First-principles data

Calculations on ordered Pt2Ge1.5Si1.5 in Pm with DFT (PBEsol) yield a formation energy of -0.5 eV per atom. With vdW-DF, we obtain for TaMoP2Cl2 in P-6m2 a formation energy of -0.5 eV per atom. With rSCAN, we obtain for FeSi-type cobalt monosilicide a formation energy of -0.5 eV per atom. When it is measured, the formation enthalpy is -100 kJ/mol (298 K). Calculations on Li2ScTaTe4 in P2/m with PET-OMAD-S (machine-learned potential) yield a formation energy of -0.8 eV per atom.